Calculated properties

Compound  Space group  System  Method  Remark  Substitution energy E<sub>sub</sub> [eV]
triclinic NiHf<sub>2</sub>P  P-1, No. 2  substitutional As on the P site, 1 of 8 replaced  r2SCAN meta-GGA  -  0.75
trigonal ordered ZnSe<sub>0.5</sub>Te<sub>0.5</sub>  P3m1, No. 156  substitutional S on the Te site (site 3 of 4), 1 of 12 replaced  HSE06 hybrid DFT  -  -0.68
rhombohedral MgSr<sub>3</sub>N  R-3m, No. 166  substitutional P on the N site, 1 of 7 replaced  r2SCAN meta-GGA  -  -1.02
tetragonal Al<sub>2</sub>CuAgS<sub>4</sub>  I-42m, No. 121  substitutional In on the Al site, 1 of 8 replaced  DFT (PBEsol)  -  1.27
triclinic H<sub>3</sub>Sn<sub>2</sub>PCO<sub>3</sub>Cl<sub>2</sub>  P-1, No. 2  substitutional As on the P site, 1 of 4 replaced  rVV10  -  3.22
orthorhombic ordered ZnS<sub>0.75</sub>Te<sub>0.25</sub>  Amm2, No. 38  substitutional Se on the Te site, 1 of 4 replaced  DFT (PBEsol)  -  -0.95
trigonal SbTe  P-3m1, No. 164  substitutional Pt on the Sb site (site 3 of 3), 1 of 18 replaced  r2SCAN meta-GGA  doubtful: it includes the strain energy of another functional's geometry  0.53
hexagonal Al<sub>5</sub>Co<sub>2</sub>  P6<sub>3</sub>/mmc, No. 194  substitutional Mo on the Al site (next to 6 Al and 6 Co), 1 of 20 replaced  r2SCAN meta-GGA  -  1.70
orthorhombic MgBa<sub>2</sub>As<sub>2</sub>  Cmc2<sub>1</sub>, No. 36  substitutional Cs on the Ba site (7-fold site), 1 of 12 replaced  optB88-vdW  doubtful: it includes the strain energy of another functional's geometry  2.42
tetragonal AlPd<sub>9</sub>V<sub>2</sub>  P4/mmm, No. 123  substitutional Ta on the vanadium site, 1 of 8 replaced  DFT (PBEsol)  -  -1.14
orthorhombic ZnPd<sub>2</sub>Pt<sub>5</sub>  Pbam, No. 55  substitutional Ag on the Pd site, 1 of 8 replaced  vdW-DF3-opt1  doubtful: it includes the strain energy of another functional's geometry  0.35
Sr2Ir4InGe3  C222  As substituting for Ge (4-fold site), 1 in 9  PET-OMAD-S (machine-learned potential)  -  0.16